We ran HSE06 on r2SCAN geometries on an O atom (bonded to 2 Ga and 1 Zn at 1.86 to 2.01 Å) in InGaZnO4 (amorphous) (defect-free, melt-quenched sample 8) (remark: such values missed their lab check; a learned potential made the glass) and found that its nuclear quadrupole coupling constant C_Q of ¹⁷O is 4.23 MHz.